TiNb (P4/mmm, tetragonal), (1 1 0) slab, slab thickness = 9.7 Å | HSE12 | density of states within about 0.2 eV of the Fermi level: 0.995 states/eV per atom
Ba2LaRuO6 (P-1), Ir substituting for Ru, 1 in 4 | PBEsol (remark: not the ground state; doubtful) | substitution energy: 0.7 eV